| crystal | space group | system | theory | remark | result |
|---|---|---|---|---|---|
| triclinic HfZrO<sub>4</sub> (HZO) | P-1 | fluorine on the oxygen site (FO), Wyck. 2i, x/a = 0.43, y/b = 0.17, z/c = 0.34 | r2SCAN with HSE06 band edges | further charges may be stable | FWHM at 300 K of the luminescence from hole capture by a centre of charge 0 0.56 eV |
| triclinic AlVO<sub>4</sub> (aluminum vanadate) | P-1 | magnesium on the aluminum site (Mg<sub>Al</sub>), Wyck. 2i, x/a = 0.46, y/b = 0.38, z/c = 0.71 | r2SCAN with HSE06 band edges | further charges may be stable | emission FWHM at 300 K for electron capture in charge state 0 0.63 eV |
| α-zinc diphosphide | - | hydrogen interstitial defect (H<sub>i</sub>) | r2SCAN with HSE06 band edges | - | FWHM at 300 K of the luminescence from hole capture by a centre of charge -1 0.27 eV |
| triclinic CuY<sub>3</sub>O<sub>6</sub> | P-1 | nitrogen on the oxygen site (NO), Wyck. 2i, x/a = 0.15, y/b = 0.29, z/c = 0.39 | r2SCAN with HSE06 band edges | - | FWHM at 300 K of the luminescence from hole capture by a centre of charge -1 0.47 eV |
| monoclinic Ac<sub>3</sub>Si<sub>2</sub>S<sub>8</sub>I | C2/c | magnesium on the actinium site (MgAc), Wyckoff site 8f, x = 0.2, y = 0.38, z = 0.68 | r2SCAN+rVV10 with HSE06 band edges | - | emission FWHM at 300 K for electron capture in charge state 0 0.55 eV |
| Al7BN8 | Cm | interstitial C | r2SCAN with HSE06 band edges | - | FWHM at 300 K of the luminescence from hole capture by a centre of charge 0 0.80 eV |
| SrHfO3 | Pnma | Al on Hf's site | r2SCAN with HSE06 band edges | - | emission FWHM at 300 K for electron capture in charge state 0 0.68 eV |
| zinc-blende silicon carbide | - | sodium on the silicon site (NaSi) | hybrid DFT (HSE06) | further charges may be stable | FWHM at 300 K of the luminescence from hole capture by a centre of charge -1 0.40 eV |
| monoclinic GaLiSi<sub>2</sub>O<sub>6</sub> | C2/c | aluminum on the silicon site (AlSi) | r2SCAN with HSE06 band edges | The perfect crystal gains by a distortion that a defect or a carrier set off in another calculation, so it is probably unstable at 0 K, and these numbers are for the undistorted form | emission FWHM at 300 K for electron capture in charge state 0 0.80 eV |
| monoclinic Ga<sub>2</sub>SrGe<sub>2</sub>O<sub>8</sub> | P2<sub>1</sub>/c | antisite gallium on the germanium sublattice (GaGe), 4e site (0.06, 0.08, 0.74) | r2SCAN with HSE06 band edges | - | emission FWHM at 300 K for electron capture in charge state 0 0.69 eV |
| monoclinic PdGeSeS<sub>2</sub> | C2/m | nitrogen on the selenium site (NSe) | r2SCAN+rVV10 with HSE06 band edges | - | FWHM at 300 K of the luminescence from hole capture by a centre of charge -1 0.35 eV |
| monoclinic ZnGeAsP | Cc | europium on the zinc site (EuZn) | r2SCAN with HSE06 band edges | further charges may be stable | emission FWHM at 300 K for electron capture in charge state +1 0.19 eV |
| monoclinic hafnium oxide | P2<sub>1</sub>/c | niobium on the hafnium site (NbHf) | hybrid DFT (HSE06) | - | FWHM at 300 K of the luminescence from hole capture by a centre of charge 0 0.67 eV |
| orthorhombic InAsS<sub>3</sub> | Pnma | arsenic self-interstitial (As<sub>i</sub>) | r2SCAN+rVV10 with HSE06 band edges | - | FWHM at 300 K of the luminescence from hole capture by a centre of charge +1 0.34 eV |
| titanite-type CaGe2O5 | C2/c | Ca vacancy | r2SCAN with HSE06 band edges | - | emission FWHM at 300 K for electron capture in charge state -1 0.72 eV |
| monoclinic Ba<sub>2</sub>P<sub>2</sub>Se<sub>6</sub> (barium hexaselenohypodiphosphate) | P2<sub>1</sub>/c | antimony on the selenium site (SbSe), 4e site (0.33, 0.52, 0.26) | r2SCAN+rVV10 with HSE06 band edges | - | emission FWHM at 300 K for electron capture in charge state 0 0.32 eV |
| orthorhombic Ga<sub>4</sub>BaO<sub>7</sub> | Pmn2<sub>1</sub> | potassium on the barium site (KBa) | r2SCAN with HSE06 band edges | further charges may be stable | emission FWHM at 300 K for electron capture in charge state 0 0.67 eV |
| Ba4Nb2TeO12 | R3m | interstitial Te | r2SCAN with HSE06 band edges | further charges may be stable | FWHM at 300 K of the luminescence from hole capture by a centre of charge +5 0.83 eV |
| Sr2DyNbO6 | P21/c | Sr on Dy's site | r2SCAN with HSE06 band edges | - | emission FWHM at 300 K for electron capture in charge state 0 0.76 eV |
| MgCoBO4 | Pnma | interstitial Co | r2SCAN with HSE06 band edges | - | FWHM at 300 K of the luminescence from hole capture by a centre of charge +1 0.49 eV |
| triclinic Mo<sub>4</sub>La<sub>3</sub>O<sub>16</sub>F | P-1 | fluorine monovacancy (VF) | r2SCAN with HSE06 band edges | further charges may be stable | FWHM at 300 K of the luminescence from hole capture by a centre of charge 0 0.76 eV |
| orthorhombic SrSnO<sub>3</sub> (strontium stannate) | Cmcm | aluminum on the tin site (AlSn) | r2SCAN with HSE06 band edges | further charges may be stable | emission FWHM at 300 K for electron capture in charge state 0 0.66 eV |
| CuAu-ordered AlGaAs<sub>2</sub> | - | gallium monovacancy (VGa) | r2SCAN with HSE06 band edges | further charges may be stable | FWHM at 300 K of the luminescence from hole capture by a centre of charge -3 0.19 eV |
| hexagonal Al<sub>3</sub>BC<sub>3</sub> | P6<sub>3</sub>cm | carbon self-interstitial (C<sub>i</sub>) | r2SCAN with HSE06 band edges | - | emission FWHM at 300 K for electron capture in charge state -1 0.51 eV |
| wurtzite zinc oxide | P6<sub>3</sub>mc | zinc monovacancy (VZn) | hybrid DFT (HSE06) | - | emission FWHM at 300 K for electron capture in charge state -1 0.45 eV |
| Cd5OS4 | I-4m2 | N on S's site, site 4f at 0 0.5 0.66 | r2SCAN with HSE06 band edges | - | emission FWHM at 300 K for electron capture in charge state 0 0.38 eV |
| ilmenite-type ZnTiO3 | R-3 | F on O's site | hybrid DFT (HSE06) | further charges may be stable | FWHM at 300 K of the luminescence from hole capture by a centre of charge 0 0.70 eV |
| orthorhombic Ga<sub>2</sub>InN<sub>3</sub> | Cmc2<sub>1</sub> | antisite nitrogen on the gallium sublattice (NGa) | r2SCAN with HSE06 band edges | - | FWHM at 300 K of the luminescence from hole capture by a centre of charge +1 0.49 eV |
| rhombohedral NdBa<sub>2</sub>SbO<sub>6</sub> | R-3 | silicon on the antimony site (SiSb) | r2SCAN with HSE06 band edges | further charges may be stable | emission FWHM at 300 K for electron capture in charge state 0 0.70 eV |
| orthorhombic Be<sub>2</sub>PN<sub>3</sub> | Cmc2<sub>1</sub> | oxygen on the nitrogen site (ON), Wyckoff site 8b, x = 0.16, y = 0.17, z = 0.38 | r2SCAN with HSE06 band edges | further charges may be stable | FWHM at 300 K of the luminescence from hole capture by a centre of charge -1 0.84 eV |
| monoclinic ZrO2 | P21/c | C on Zr's site | DD-RSH-CAM | - | emission FWHM at 300 K for electron capture in charge state +1 0.78 eV |
| triclinic ZrHf<sub>3</sub>O<sub>8</sub> | P-1 | zirconium self-interstitial (Zr<sub>i</sub>) | r2SCAN with HSE06 band edges | further charges may be stable | FWHM at 300 K of the luminescence from hole capture by a centre of charge +3 0.63 eV |